crystal  system  theory  remark  quadrupole coupling C_Q of ¹⁷O [MHz]  field-gradient asymmetry η
InGaZnO₄ (amorphous, quench rate = 270 K/ps)  O atom (bonded to 2 In and 2 Zn; 3.28 Å from the defect) at interstitial H (charge +1; as a hydroxyl; nearest metals Ga at 2.4 Å, Zn at 2.5 Å, Zn at 2.6 Å, In at 2.9 Å and Zn at 2.9 Å)  DFT (r2SCAN)  such values missed their lab check; a learned potential made the glass; includes a lasting rearrangement of the glass  -1.52  0.55